## tetragonal NdScSb(101) surface (I4/mmm, tetragonal), terminated by half a layer of Sc over Nd
r²SCAN+rVV10 results
surface energy: 1.34 J/m²